Computed values

According to r²SCAN, Fe6H3MnNb2Ta4 in R32 has a rigidity modulus of 85 GPa and a Young's modulus (Y) of 218 GPa.